Computed values

## rhombohedral BaTiO3, substitutional Cr on the Ba site
r2SCAN meta-GGA results
closest chromium–oxygen distance, charge state +4: 1.54 Å
off-center displacement of Cr (charge state +4): 1.25 Å
closest chromium–oxygen distance, charge state +3: 1.54 Å
off-center displacement of Cr (charge state +3): 1.20 Å
closest chromium–oxygen distance, charge state +1: 1.85 Å
off-center displacement of Cr (charge state +1): 1.01 Å

## O_i at the CoSi2(111)/Ti(0001) CSL interface (Si-terminated CoSi2), 1 solute per 0.86 nm², 7:12 surface unit cell match, twist angle 10.9°, Ti strain -2.2% and -2.2%
r2SCAN meta-GGA results
remark: this method missed its lab check; an idealized interface, with no sites tried inside the Ti; the partner has distorted; the fracture surfaces are metastable; the host has moments that may be an artifact; the interface was relaxed in a higher electronic state; the conductor would break within itself first
Δ(2γ_int) per solute atom in the Rice-Wang model, solute on the CoSi2 fracture surface (negative = embrittling): 3.36 eV
solute-induced change in the work of separation per unit area, with the solute left on the CoSi2 fracture surface: 0.63 J m⁻²